Calculated properties

PBEsol+DMFT predicts that Ir2CoNi (space group C2/m) has a largest screened d-shell local moment in the paramagnetic phase of 0.834 Bohr magnetons, a maximum instantaneous local moment of a d shell of 1.645 Bohr magnetons and a mass enhancement factor of 1.759.
PBEsol+DMFT gives CsCl-type MnZn (on the lattice of MnAl) a largest screened d-shell local moment in the paramagnetic phase of 3.193 Bohr magnetons and a maximum instantaneous local moment of a d shell of 3.385 Bohr magnetons.